1. low-density amorphous InGaZnO₄ (4.75 g/cm³), O atom (bonded to 1 In, 1 Ga and 1 Zn at 1.83 to 2.08 Å), defect-free, melt-quenched sample 4: LAK on r²SCAN geometries (remark: such values missed their lab check; a learned potential made the glass) ¹⁷O quadrupole coupling C_Q (eQV_zz/h) -4.34 MHz